Calculated properties

At the r2SCAN+rVV10 level, an S vacancy with added Cl near the interface of amorphous Al2O3 on monolayer MoS2 (1.5 Å from interface 1 in monolayer MoS2) (remark: one site in one model; a broken-symmetry spin state; not checked against measurements) shows a binding energy E_b referenced to an isolated Cl atom, positive for a bound state, with the defect charge unchanged at -1 of 2.81 eV, a binding energy E_b referenced to an isolated Cl atom, positive for a bound state, with the defect charge unchanged at -2 of 2.57 eV and a binding energy (positive if bound) relative to a free Cl atom, Fermi level at the CBM of monolayer MoS2 of 2.89 eV.

At the HSE06 (partly with r2SCAN force constants) + T-matrix and Boltzmann transport level, the Au interstitial (Au_i) in cubic gallium arsenide (charge state +1, free-carrier scattering neglected, defect concentration 1 × 10²⁰ cm⁻³) (remark: the same calculation in r2SCAN missed its lab check on dopants that give free carriers; the defect's scattering is probably a little low; rough, as an atom is too loosely held to be harmonic) shows a mean defect scattering rate of 0.5 THz phonons of 0.20 ns⁻¹, a mean defect scattering rate of 1 THz phonons of 89 ns⁻¹, a mean defect scattering rate of 1.5 THz phonons of 69 ns⁻¹, a mean defect scattering rate of 2 THz phonons of 66 ns⁻¹, a mean defect scattering rate of 3 THz phonons of 74 ns⁻¹ and a mean defect scattering rate of 4 THz phonons of 82 ns⁻¹.

At the r2SCAN+rVV10 level, polar o-Hf0.5Zr0.5O2 with 3.12% of the cations replaced by Ba and 1.56% of the O sites left vacant as compensation ((111) film biaxially strained by -2%, one Zr16Hf15BaO63 SQS, P reversal in 32 f.u., lowest path found, path unconstrained) shows a V‡ per cation site of 33.31 Å3 and a calculated E_gap (at the transition state) of 4.34 eV.

According to PBEsol + transition-state theory with r2SCAN vibrations, the Si vacancy on Si-terminated C11b WSi2(101) (ideal cut, lowest-energy termination) (remark: the same calculation in r2SCAN missed its lab check on pure metals' adatoms; this ideal face wouldn't be stable in equilibrium) has a log10 D of the defect itself, not weighted by its concentration, in cm²/s at 300 °C across [010] of -14.6.

According to RPBE, a single silver atom on the (100) face of tungsten (remark: the same calculation in r2SCAN+rVV10 missed its lab check on barriers) has a lowest-barrier direction's hop activation energy of 0.290 eV and an adatom migration barrier for hopping in the second most favorable direction of 0.388 eV.

At the r2SCAN+rVV10 level, the band of the symmetric C-H stretch of CH3 bonded to C (4 modes per cell) at the reacting site after the step Hf(NEtMe)4 → Hf(NEtMe)3* + NEtMe* on bare Ge(100), with buckled dimers (p(2×2)) (1.3 nm² cell) (remark: the product may have lower forms) shows an average length of the stretching bonds of 1.094 Å and a bond-projected interatomic force constant in Cartesian coordinates of 29.4 eV/Å².

According to CCSD(T)//ωB97X-D3(BJ), the gas-phase ion-pair formation e⁻ + ZrF3(NMe2) → ZrF3⁻ + NMe2⁺ (rearranged) + e⁻ (remark: not checked against measurements) has an E_th (thermochemical, 0 K) of 8.58 eV.

At the DFT-r2SCAN level, B_Si at the Si core of the Lomer edge dislocation in cubic silicon carbide (SiC) (F-43m, no. 216) (Burgers vector 1/2⟨110⟩, line along ⟨110⟩, glide plane (001), core structure: 5/7 ring, one defect per 12.3 Å of line) (remark: not checked against measurements; the crystal between the cell's cores is strongly sheared) shows a +1/0 charge-state transition energy at the dislocation core, referenced to the bulk valence band edge of 0.81 eV, a 0/-1 charge-state transition energy at the dislocation core, referenced to the bulk valence band edge of 0.86 eV, a charge transition level ε(+1/0) in the bulk, relative to the VBM of 0.01 eV and a charge transition level ε(0/-1) in the bulk, relative to the VBM of 0.13 eV.

At the DFT-r2SCAN level, an O atom (bonded to 1 In and 3 Zn; 3.60 Å from the defect) at interstitial H (charge +1; as a hydroxyl; nearest metals Zn at 2.2 Å, Zn at 2.3 Å, Zn at 2.5 Å, Zn at 2.8 Å and Zn at 2.9 Å) in amorphous In-Zn oxide (In:Zn = 1:5) (remark: such values missed their lab check; a learned potential made the glass) shows a ¹⁷O quadrupole coupling C_Q (eQV_zz/h) of 1.59 MHz and an asymmetry parameter of the nuclear quadrupole interaction of 0.45.

At the rev-vdW-DF2 level, Al(CH3CH(CH2)CH3)(MeCp) adsorbed on Al-terminated D023-ZrAl3(110) (remark: some starts fell apart, so it may be short-lived) shows a q_Bader(ads) of -0.47 e, an adsorption-induced work function change at a coverage of one adsorbate per 2.45 nm² of -0.26 eV and an ω_max of the adsorbate (harmonic) of 3120 cm⁻¹.

At the collision-limit rate theory on PBE0-D3(BJ)//ωB97X-D3(BJ) level, the gas-phase ligand exchange YCp3 + Al(CH3)3 → Y(CH3)Cp2 + Al(CH3)2Cp (remark: not checked against measurements; no saddle was found, and the real rate may be far lower) shows a base-10 logarithm of an upper limit to the limiting high-pressure rate constant k_∞ in cm³ molecule⁻¹ s⁻¹ at 100 °C of -22.9, a base-10 logarithm of an upper limit to the limiting high-pressure rate constant k_∞ in cm³ molecule⁻¹ s⁻¹ at 200 °C of -19.5, a base-10 logarithm of an upper limit to the limiting high-pressure rate constant k_∞ in cm³ molecule⁻¹ s⁻¹ at 300 °C of -17.3 and a base-10 logarithm of an upper limit to the limiting high-pressure rate constant k_∞ in cm³ molecule⁻¹ s⁻¹ at 400 °C of -15.7.

According to r2SCAN+rVV10, the band of the O-H stretch of OH bonded to two Hf (the lower in wavenumber of 2 such; one mode per cell) at the reacting site after the step O-H* + O-MoO2Cl* → (O)2MoO2* + HCl (earlier: MoO2Cl2 binds at O-H and loses Cl as HCl) on OH-terminated monoclinic HfO2(001) (7.6 bridging OH nm⁻²) (cell area 1.1 nm²) (remark: the product may have lower forms) has an average length of the stretching bonds of 0.961 Å and a bond-projected interatomic force constant in Cartesian coordinates of 49.3 eV/Å².

According to PBE0-D3(BJ)//ωB97X-D3(BJ), the reactant complex of the gas-phase insertion MoOCl4 + SiHCl → MoO(SiHCl2)Cl3 (singlet) (remark: not checked against measurements) has an enthalpy at 298 K with respect to the infinitely separated reactants of -97.2 kJ/mol.

At the PBE0-D3(BJ)/SMD//B3LYP-D4 level, splitting of Si(CH3)(OH)2–OSiH3 (a cluster mimicking low-k organosilica) at the Si–O bond by OH⁻ under aqueous conditions (4 additional explicit H₂O, etchant at 1 mol L⁻¹, associative reaction path) (remark: this method missed its lab check) shows an overall free-energy barrier ΔG‡ (25 °C, largest climb from the reactants or any earlier minimum) of 71.0 kJ/mol and a lg(k/s⁻¹) per bond from Eyring theory at 25 °C and c(etchant) = 1 mol/L of 0.4.

At the LC-ωPBE-D3(BJ)/SMD//B3LYP-D4 level, the reaction in which HF2⁻ cleaves the Hf–N bond of Hf(OH)3-NHHf(OH)3, a model fragment of an oxidised hafnium nitride surface, in an aqueous medium (3 additional explicit waters, etchant concentration 1 mol/L, via initial coordination of the entering group to the metal) (remark: this method missed its lab check; no saddle was found, so a constrained structure stands in for it; includes the metal's uptake of water; the metal may hold too few waters; forms with a further bridge, which can be much lower, were left out) shows a relative Gibbs energy of TS3 (Hf-N scission, 25 °C, separated reactants = 0) of -176.9 kJ/mol.

According to DFT-r2SCAN, an oxygen–zirconium divacancy (V_O–V_Zr) in HZO (HfZrO4) (Pc, no. 7) (on the O sublattice with 2 Hf and 2 Zr neighbours, average bond length 2.19 Å, total magnetization 0 μB for q = +2 and 1 μB for q = +1, in a metastable structure at q = +1) (remark: a lower electronic state was found; one vibration describes it poorly; the carrier changes its orbital on the way; the host also self-traps holes; such barriers missed their lab check, and real ones can be far lower) has a classical barrier to hole trapping by the defect in charge state +1, from configuration-coordinate curves of 0.70 eV.

According to DFT-r2SCAN, an In atom (neighbours O at 2.05, 2.12, 2.23 and 2.29 Å; nearest metal Zn at 3.17 Å; 3.93 Å from the defect) at an O vacancy holding one H (charge 0; as H on metal; the missing O was bonded to 3 In; nearest metals In at 2.0 Å, In at 2.2 Å, In at 2.3 Å, Zn at 3.1 Å and In at 3.1 Å) in amorphous form of InGaZnO4 (remark: not checked against measurements; a learned potential made the glass; the structure isn't a minimum in HSE06; it may ionize in a larger cell; this method's Ga and In couplings were 30 to 70% too small in two measured radicals; the isotropic part lacks core polarization; this form is never the stable one in HSE06) has an isotropic hyperfine parameter a for In-115 of 836 MHz, an A_min(¹¹⁵In) (hyperfine principal value of smallest magnitude) of 808 MHz, a principal hyperfine parameter A_ii of ¹¹⁵In (second largest in magnitude) of 813 MHz and a principal hyperfine parameter A_ii of ¹¹⁵In (largest in magnitude) of 886 MHz.

According to PBE0-D3(BJ)//ωB97X-D3(BJ), the gas-phase ion-pair formation e⁻ + NiH(iPr-amd) → Ni(iPr-amd)⁺ + H⁻ + e⁻ (iPr-amd: N,N'-diisopropylacetamidinato) (remark: not checked against measurements) has an E_th (thermochemical, 0 K) of 8.10 eV.

According to PBE0-D3(BJ)//ωB97X-D3(BJ), the gas-phase protolysis Ru(C2H5)Cp(CO)2 + HBr → Ru(C2H5)Br(CO)2 + CpH (remark: the same calculation in ωB97M-V missed its lab check on activation energies) has an activation enthalpy ΔH‡ at 298 K for the singlet pathway from isolated reactants of 106.7 kJ/mol.

According to DFT-r2SCAN, an In atom (bonded to 5 O; 3.52 Å from the defect) at an O vacancy with one H 4.1 Å away (charge +1; as H on metal; the missing O was bonded to 3 Ga; the metals nearest to the vacant site are Ga at 2.2 Å, Ga at 2.6 Å, Ga at 2.9 Å, Ga at 3.1 Å and Ga at 3.1 Å) in amorphous In-Ga oxide (In:Ga = 1:5) (remark: not checked against measurements; a learned potential made the glass; without the cell's charged background, about 0.2 eV higher per unit of positive charge; with the core hole its sign may differ) has an initial-state indium 1s core-electron binding energy minus its mean value in the film without defects of 0.34 eV and a defect-induced initial-state shift in the In 1s binding energy of the same atom of -0.18 eV.

According to ωB97X-D3(BJ), gaseous Cu(Me-amd)2⁻ (singlet, rearranged, anion of: bis(N,N'-dimethylacetamidinato)copper) has a shortest d(Cu–N) of 1.889 Å.

At the rev-vdW-DF2 level, Rh substituting for one Si atom in the outermost atomic layer of Si-terminated IrSi(011) (axes chosen so that b < a < c) shows a vertical position of Rh above the clean surface's outermost atoms of 0.34 Å, an off-center displacement of Rh of 0.45 Å, a minimum Rh–Si interatomic distance of 2.47 Å, a minimum Rh–Ir interatomic distance of 2.55 Å, a Bader net atomic charge Q(Rh) of -0.10 e and a largest atomic displacement in the host lattice of 0.25 Å.

According to r2SCAN on HSE06 geometries, As on N's site next to Ca on Ga's site in wurtzite GaN (P63mc) (charge 0, spin 1/2, about C3v symmetry, nucleus: Ga with 4 N at 1.94 to 1.95 Å, 4.52 Å from the atom with the most spin, mean of 6 alike) (remark: the isotropic part lacks core polarization; in a test radical the isotropic part was over 25% off the all-electron value) has an A_iso(⁶⁹Ga) of -7.41 MHz and a ⁶⁹Ga anisotropic hyperfine parameter b (A∥ = a + 2b) of 1.22 MHz.

According to transition-state theory with Eckart tunneling on r2SCAN-D4//ωB97X-D3(BJ), the gas-phase protolysis Mo((CH3)3CN)2Cl2 + CH3OH → Mo((CH3)3CN)2(CH3O)Cl + HCl (remark: the same calculation in ωB97M-V missed its lab check on rates) has a log10 of the high-pressure-limit rate constant (cm³ molecule⁻¹ s⁻¹) at 100 °C of -17.8, a log10 of the high-pressure-limit rate constant (cm³ molecule⁻¹ s⁻¹) at 200 °C of -17.1, a log10 of the high-pressure-limit rate constant (cm³ molecule⁻¹ s⁻¹) at 300 °C of -16.7 and a log10 of the high-pressure-limit rate constant (cm³ molecule⁻¹ s⁻¹) at 400 °C of -16.3.

According to a mean-field microkinetic model on rev-vdW-DF2 (worse than guessing on published processes), HfSi by thermal ALD from HfI4 (first pulse), SiHCl3 (second pulse) and H2 (third pulse) on the Si-terminated HfSi(210) surface (axes b < c < a) (doses: 10 Pa for 2 s then 100 Pa for 10 s then 100 Pa for 10 s, with 5 s purges) (remark: this model missed its lab check; some by-products' volatility is assumed; no growth of HfSi; that may be false, as this functional puts deposition too far uphill) has a net Hf deposition per ALD cycle at 200 °C of 0.00 atoms/nm², a net Si deposition per ALD cycle at 200 °C of 0.00 atoms/nm², a net Hf deposition per ALD cycle at 300 °C of 0.061 atoms/nm² and a net Si deposition per ALD cycle at 300 °C of 0.061 atoms/nm².

At the rev-vdW-DF2 level, the band of the rock of CH3 bonded to Ge (mixed with the scissor of GeH2 bonded to C and Si; the lower in wavenumber of 2 such; one mode per cell) at the reacting site after the step GeH3CH3(g) → GeH2CH3* + H* (at the two atoms of one dimer (bare Si and bare Si)) on clean Si(001)-2×1 (2.4 nm² cell) (remark: not checked against measurements; the product may have lower forms) shows an IR intensity per cell with the field normal to the surface of 51 km/mol.

At the PBEsol on HSE06 geometries level, Ge on Ga's site next to Zn on Ga's site in β-Ga2O3 (C2/m) (charge +1, spin 1/2, on the Ga site with 4 O at a mean 1.84 Å and the Ga site with 4 O at a mean 1.84 Å, about C1 symmetry, nucleus: Ga with 4 O at 1.82 to 1.87 Å, 3.23 Å from the atom with the most spin) (remark: the isotropic part lacks core polarization) shows an A_iso(⁶⁹Ga) of -27.0 MHz and a ⁶⁹Ga anisotropic hyperfine parameter b (A∥ = a + 2b) of 0.75 MHz.

According to r2SCAN-D4/SMD//B3LYP-D4, aqueous silicon–carbon bond hydrolysis facilitated by 1,2-diaminoethane in the Si(OH)2F–CH3 cluster representing a low-κ organosilicate (3 additional explicit H₂O, etchant at 1 mol L⁻¹, associative reaction path) (remark: this method missed its lab check) has a complexation free energy at 25 °C (reactant complex minus separated reactants) of -7.1 kJ/mol, a relative Gibbs free energy of TS1 (Si-O bond forming and 2 H transfers, 25 °C, separated reactants set to zero) of 43.4 kJ/mol, a Gibbs free energy change for forming the intermediate adduct from the separated reactants at 25 °C of 22.6 kJ/mol, a TS2 free energy relative to the reactants at infinite separation (Si-C breaking, transfer of 2 H, T = 25 °C) of 114.4 kJ/mol and a G(product complex) − G(separated reactants) at 25 °C of -100.8 kJ/mol.

At the HSE06 on r2SCAN geometries level, an O atom (bonded to 4 In; 3.05 Å from the defect) at an O vacancy with one H 2.3 Å away (charge -1; as H on metal; the missing O was bonded to 3 In; the metals nearest to the vacant site are In at 1.3 Å, In at 2.0 Å, In at 2.5 Å, In at 3.7 Å and In at 3.8 Å) in amorphous In-Ga oxide (In:Ga = 3:1) (remark: such values missed their lab check; a learned potential made the glass; the structure isn't a minimum in HSE06; it may ionize in a larger cell; metals trap two of the electrons, and in HSE06 such forms are almost never as stable as charge +1) shows a ¹⁷O quadrupole coupling C_Q (eQV_zz/h) of 2.92 MHz.

At the r2SCAN+rVV10 level, the band of the O-H stretch of weakly hydrogen-bonded OH bonded to Si (the higher in wavenumber of 2 such; 2 modes per cell) at the reacting site before the step O-H* + SiMe3(NC4H8) → O-SiMe2(NC4H8)* + CH4 on (101)-oriented alpha-cristobalite SiO2 with 4.9 Q3 Si-OH surface sites per nm² (cell area 1.6 nm²) (remark: such values missed their lab check in r2SCAN+rVV10) shows an intensity-weighted average harmonic wavenumber of 3773 cm⁻¹ and an ω_harm (D in place of H) of 2748 cm⁻¹.

According to transition-state theory on RPBE//r2SCAN+rVV10, the reaction N-Si(SiCl3)(NH2)2* + NH3 → N-Si(NH2)3* + SiHCl3 (co-reactant's ligand exchange; following N-H* + Si2Cl6 → N-Si(SiCl3)Cl2* + HCl and then N-Si(SiCl3)Cl2* + NH3 → N-Si(SiCl3)Cl(NH2)* + HCl and then N-Si(SiCl3)Cl(NH2)* + NH3 → N-Si(SiCl3)(NH2)2* + HCl; the grafted Si is bonded to one NH of the surface; SiCl3 = trichlorosilyl) on β-Si3N4(0001) functionalized with 6.0 NH2 and 6.0 NH per square nanometer (1.50 nm² supercell) (remark: r2SCAN+rVV10 missed its lab check on barriers) has a lg(r/s⁻¹) per vacant site for reaction from the gas phase at 100 °C and 1 Torr of -11.0, a lg(r/s⁻¹) per vacant site for reaction from the gas phase at 200 °C and 1 Torr of -8.4, a lg(r/s⁻¹) per vacant site for reaction from the gas phase at 300 °C and 1 Torr of -6.7 and a lg(r/s⁻¹) per vacant site for reaction from the gas phase at 400 °C and 1 Torr of -5.5.

According to DFT-r2SCAN, an O atom (bonded to 3 In; to 4 In without the defect; 2.38 Å from the defect) at an O vacancy holding one H (charge -1; as H on metal; the missing O was bonded to 4 In; nearest metals In at 1.5 Å, In at 2.1 Å, In at 2.2 Å, In at 2.5 Å and Zn at 3.7 Å) in amorphous In-Ga-Zn-O (In:Ga:Zn = 5:1:6) (remark: not checked against measurements; a learned potential made the glass; it may ionize in a larger cell; metals trap two of the electrons, and in HSE06 such forms are almost never as stable as charge +1; without the cell's charged background, about 0.2 eV higher per unit of positive charge; with the core hole its sign may differ) has an initial-state oxygen 1s core-electron binding energy minus its mean value in the film without defects of 0.35 eV and a defect-induced initial-state shift in the O 1s binding energy of the same atom of 0.32 eV.